V4InGeN2 in P-6m2
functional: PBEsol
DOS within ~0.2 eV of EF: 0.827 states/eV per atom
VRH shear modulus G: 93.69 GPa
Hill-averaged Young's modulus: 241.0 GPa
C11: 290.6 GPa
C12: 131.0 GPa
C13: 136.2 GPa

FrLi3S2 in P-3m1, +2% biaxial strain in the (10-10) plane
functional: DD-PBE0
theoretical energy gap: 4.92 eV